[r2SCAN] CaRh2 (P63/mmc): volume = 17.6 A^3/atom